Q: What does DFT (LDA) give for a sheet of WS2 (two layers, turned 180°, S over W)?
A: The electron affinity is 4.16 eV.

Task: estimate the PBE+D3(BJ) result for a sheet of WSeTe (two layers, parallel, Se over W) (remark: doubtful).
Answer: electron affinity 3.15 eV

Task: estimate the r²SCAN+rVV10 result for a sheet of InTe.
Answer: electron affinity 3.75 eV

Q: What does PBE+D3(BJ) give for a 2D sheet of ZrSSe (bilayer, parallel stacking, Se over Se)?
A: The electron affinity is 5.22 eV.

Q: What does vdW-DF-cx give for a 2D sheet of MoTe2?
A: The electron affinity is 3.88 eV.

Task: estimate the r²SCAN+D4 result for a 2D sheet of BiSbTe3 (remark: doubtful).
Answer: electron affinity 4.12 eV

Q: What does r²SCAN+D3(BJ) give for a 2D sheet of GaS?
A: The electron affinity is 3.63 eV.

Q: What does DFT (PBEsol) give for a sheet of CoCl2?
A: The electron affinity is 5.70 eV.